Calculated properties

With r2SCAN+rVV10, we obtain for ZnMe2 adsorbed on amorphous HfO2 with 6.7 OH per nm² (0.84 intact molecules per nm²) (remark: one small patch, and a learned potential made the glass) a shortest bond length between an Zn atom of the adsorbate and an Hf atom of the surface of 3.20 Å and a largest Zn-C bond length change upon adsorption of 0.046 Å.